Simulation summary

We ran CCSD(T)//ωB97X-D3(BJ) on the gas-phase dissociative electron attachment e⁻ + MoCpH → MoH⁻ + Cp (remark: not checked against measurements; some of this molecule's thresholds have a large triples correction; a ground state's spin is unsure; spin-contaminated) and found that its 0 K thermochemical limit for the reaction is 2.67 eV.
We ran HSE06-D3(BJ)//r2SCAN+rVV10 on the reaction BCl2* → BCl* + Cl* (decomposition of an adsorbed fragment; the group's Cl moves to a surface Ge atom that is two bonds from its site, and its B atom bonds to a surface Ge atom that is two bonds from its site) at the two atoms of one dimer (Ge-BCl2 and Ge-Cl) on otherwise bare Ge(001)-(2×1) (2.56 nm² cell) (remark: not checked against measurements) and found that its reaction energy, E(products) − E(reactants) is 0.82 eV and its reaction energy to the product, at the best site found is 0.39 eV.
We ran LDA on polar orthorhombic Hf0.5Zr0.5O2 (space group 29) with cation-site Mg at 9.38% and compensating O vacancies on 4.69% of the O sublattice (stress-free, one quasi-random Zr15Hf14Mg3O61 cell) (remark: the cell is held, and may deform if free) and found that its average clamped static dielectric constant is 36.7, its static dielectric constant along the long a axis at fixed strain is 22.8, its clamped static relative permittivity along b is 27.2 and its static relative permittivity εr along the polar c-axis at constant strain is 60.0.
When a vacancy of C next to interstitial H in 3C-SiC [F-43m] (3C polytype, charge 0, spin 1/2, about C2v symmetry, nucleus: C with 4 Si at 1.89 Å, 1.89 Å from the atom with the most spin, mean of 2 alike) is calculated with HSE06, the isotropic ¹³C hyperfine coupling constant is 26.5 MHz, the dipolar part of the ¹³C hyperfine interaction, (A∥ − A_iso)/2 is 4.61 MHz, the spin density integrated over the atom's Voronoi cell is 0.051 electrons, the net s-electron spin within the atom's projector augmented-wave sphere is 0.004 electrons and the Np↑ − Np↓ in the atom's PAW sphere is 0.022 electrons.
When PhSH adsorbed on α-cristobalite SiO2(101) with 2.4 OSiMe3 and 2.4 OH per nm² (coverage 0.61 per nm², intact) is calculated with r2SCAN+rVV10 (remark: distant slab atoms move, so it may depend on the cell's size; one of several forms of this termination), the q_ads (Bader, net) is 0.04 e and the shift in the local vacuum level above the surface upon adsorption is -0.21 eV.
When the surface reaction CHC_ads → C2_ads + H_ads on Ru(0001) with 7.9 × 10¹⁴ cm⁻² of preadsorbed CO (1.02 nm² cell) is calculated with rev-vdW-DF2, the C-H bond length in the transition state (breaking bond) is 1.46 Å, the magnitude of the imaginary frequency at the transition state in the rigid-slab approximation is 994 cm⁻¹, the net Bader charge on the adsorbate in the activated complex is -0.80 e and the zero-point energy contribution to the forward activation barrier is -0.18 eV.
When an In atom (bonded to 6 O at 2.10 to 2.49 Å) in amorphous oxide of In and Zn in the atomic ratio 1:1 (defect-free, quenched sample 3) is calculated with LAK on r2SCAN geometries (remark: such values missed their lab check, which had only other elements; a learned potential made the glass), the C_Q (e²qQ/h) of ¹¹⁵In is -223 MHz.
We ran r2SCAN+rVV10 on one Cr atom on free-standing monolayer h-BN with a single B vacancy, at 6% biaxial tension (where it lands) (remark: this method missed its lab check) and found that its magnitude of z relative to the sheet midplane is 0.63 Å.
When gaseous Ru(N2)⁺ (quartet, cation of: (dinitrogen)ruthenium) is calculated with ωB97X-D3(BJ), the r(Ru-N) (center to ligand) is 2.115 Å.
We ran LAK ΔSCF on r2SCAN geometries on an In atom (with a share of the trapped electrons; neighbours O at 2.08, 2.18, 2.20 and 2.32 Å; nearest metal Zn at 3.10 Å; 3.29 Å from the defect) at an O vacancy holding one H (charge -1; as H on metal; the missing O was bonded to 4 Zn; nearest metals Zn at 1.9 Å, Zn at 2.1 Å, Zn at 2.1 Å, Zn at 2.8 Å and Zn at 3.0 Å) in a-InGaZnO (In:Ga:Zn = 1:1:4) (remark: not checked against measurements; a learned potential made the glass; it may ionize in a larger cell; metals trap two of the electrons, and in HSE06 such forms are almost never as stable as charge +1; without the cell's charged background, about 0.2 eV higher per unit of positive charge) and found that its In 3d core-level binding energy shift relative to the In average in the defect-free film is -0.56 eV.
When an In atom (with a share of the trapped electrons; neighbours O at 2.09, 2.11, 2.22 and 2.33 Å; nearest metal In at 2.86 Å; 2.14 Å from the defect) at an O vacancy (charge 0; the missing O was bonded to 3 In; nearest metals In at 1.9 Å, In at 2.1 Å, In at 2.4 Å, Ga at 3.3 Å and Ga at 3.6 Å) in amorphous InGaZnO4 of low density (4.75 g/cm³) is calculated with HSE06 ΔSCF on r2SCAN geometries (remark: not checked against measurements; a learned potential made the glass), the In 3d core-level binding energy shift relative to the In average in the defect-free film is -0.13 eV.
We ran ωB97M-V/SMD//B3LYP-D4 on TS2 (aqueous Si–Sn cleavage by OH⁻, Si(OH)3-SnH3 cluster model of SiGeSn) (3 further explicit waters, etchant at 1 mol/L, associative path; at this point: Si-Sn breaks) and found that its WBI(Si–Sn_leaving) is 0.54, its IAO charge on the central Si atom is 1.69 e and its IAO charge q(Sn) of the leaving atom is 0.05 e.
When an isolated pair of neutral Ca and Re atoms (lowest electronic state found, head-on collision, by centre-of-mass energy) is calculated with scalar-relativistic LDA (remark: not checked against measurements), the minimum interatomic separation R_min in a collision at 300 eV is 0.840 Å, the minimum interatomic separation R_min in a collision at 1000 eV is 0.614 Å and the minimum interatomic separation R_min in a collision at 3000 eV is 0.4368 Å.
We ran r2SCAN+rVV10 on antipolar orthorhombic (Pbca) HfO2 with Y on 6.25% of the cation sites and Nb on 6.25% of the cation sites (stress-free, one quasi-random Hf28Y2Nb2O64 cell) and found that its Y effective coordination number is 6.8, its mean bond length of yttrium atoms is 2.259 Å, its Hf effective coordination number is 6.8, its mean bond length of hafnium atoms is 2.134 Å, its Nb effective coordination number is 6.7 and its mean bond length of niobium atoms is 2.053 Å.
When the first transition state in the aqueous cleavage of the Al-O bond of Al(OH)F(H2O)-OAl(OH)2(H2O) (a cluster model of Al2O3) by HF with H3O⁺ (3 further explicit waters, etchant at 1 mol/L, its parts already together, a path on which the metal first binds the new group; at this point: Al-F forms and H transfer) is calculated with ωB97M-V/SMD//B3LYP-D4, the WBI(Al–O_leaving) is 0.40, the IAO charge on the central Al atom is 1.59 e, the IAO charge q(O) of the leaving atom is -0.90 e and the Wiberg bond index of the forming Al–F bond is 0.07.
When the aqueous cleavage of the B-O bond of [B(OH)3-OSiH3]⁻ (a cluster model of borosilicate glass) by acid hydrolysis with H3O⁺ (3 further explicit waters, etchant at 1 mol/L, dissociative path) is calculated with PBE0-D3(BJ)/SMD//B3LYP-D4 (remark: this method missed its lab check; the change with temperature is unreliable), the per-bond log10 TST rate (rate in s⁻¹) for 1 M etchant at T = 80 °C is 7.4 and the per-bond log10 TST rate (rate in s⁻¹) for 1 M etchant at T = 160 °C is 8.4.
When perovskite SrGeO3 (stress-free, space group I4/mcm, pseudocubic axes a ≤ b ≤ c) is calculated with PBEsol (remark: not checked against measurements; its symmetry isn't settled), the average cation–anion–cation bond angle between linked octahedra is 173.4 degrees.
We ran rev-vdW-DF2 on Al(N(CH3)2)2(Me-amd)* → Al(N(CH3)2)2* + Me-amd* on the Al/Ir-terminated IrAl(110) surface (Me-amd: N,N'-dimethylacetamidinate) (remark: this method missed its lab check) and found that its intrinsic activation energy of the surface step, from the adsorbed reactant is 0.57 eV and its transition-state energy referenced to the vapour-phase reactant is -2.27 eV.
When the [Bi(NO3)(H2O)7]2+ cation in aqueous media (square antiprismatic, singlet, ligand bound by 1 O; ligand, in any protonation state: nitrate) is calculated with B3LYP-D4/C-PCM with no outer waters, the length of the O–H bond to the most positive H atom is 0.973 Å, the zero-point vibrational energy is 489.3 kJ/mol and the bismuth coordination number (CN) is 8.
When an O vacancy with added S near the interface of amorphous HfO2 on amorphous InGaZn4O7 (0.2 Å into the amorphous HfO2 from interface 1) is calculated with r2SCAN (remark: one site in one model; the defect moves or rebonds away from this site; a lower structure may be missing; includes a wider rearrangement of the stack; not checked against measurements), the passivation reaction energy (negative if exothermic) exchanging atoms with orthorhombic S8 (Fermi level at mid-gap of amorphous InGaZn4O7) is 0.22 eV and the E_pass for H2S passivation with H2 evolution, negative if exothermic, EF = midgap of amorphous InGaZn4O7 is 0.50 eV.
We ran r2SCAN+rVV10 on In/Ta co-substituted Hf0.5Zr0.5O2 (monoclinic, P21/c) with cation fractions of 6.25% and 6.25%, respectively (stress-free, one quasi-random Hf14Zr14In2Ta2O64 cell) and found that its average transverse effective charge Z*T of In is 3.68 e, its average transverse effective charge Z*T of Hf is 5.19 e, its average transverse effective charge Z*T of Zr is 5.26 e, its average transverse effective charge Z*T of Ta is 6.28 e and its average transverse effective charge Z*T of O is -2.60 e.
When polar orthorhombic (Pca21) Hf0.5Zr0.5O2 with La on 12.5% of the cation sites, Ge on 6.25% of the cation sites and compensating vacancies on 3.12% of the O sites (stress-free, one quasi-random Hf13Zr13La4Ge2O62 cell) is calculated with r2SCAN+rVV10 (remark: not checked against measurements), the BH is 184 GPa and the isotropic aggregate shear modulus, (GV + GR)/2 is 74 GPa.
When the reaction Si-O + HBr → Si-Br + H-O of one molecule with one Si-O bond in organosilicate glass (SiCOH) with CH2 as a quarter of its bridges (modelled as Si32C16O48H32) (at one 1.62 Å bond picked as typical, with the attacked Si bonded to 4 O, and the leaving O to 2 Si at an angle of 144° to the bond) is calculated with r2SCAN+rVV10 (remark: barely checked against measurements; the glass is a bond-switching model; probably about 0.2 eV too low, to judge by coupled cluster on molecules; the attacked bond doesn't fully break), the ΔE‡ (relative to the separated gas molecule and glass) is 1.47 eV and the barrier to reaction from the molecule's energetically most favourable state beside the bond is 1.24 eV.
We ran PBEsol on perovskite SrTiO3 with 1 Zr for Ti in 4 formula units ((111) film at +2% biaxial strain, space group P1, pseudocubic axes a ≤ b ≤ c, single domain at 0 K and fixed strain) (remark: the same calculation in r2SCAN+rVV10 missed its lab check; a very soft mode makes the permittivity uncertain normal to the film; for one orientation of the dopants; the cell is polar, so this may be a frozen ferroelectric's response; omits the quantum motion that keeps real SrTiO3 non-polar) and found that its ⟨εs⟩ is 75.0, its zero-frequency dielectric constant for E ⊥ film plane is 81.8, its total (electronic + ionic) dielectric constant along a is 98.2, its εb(0) is 78.5 and its static dielectric tensor component εcc is 48.2.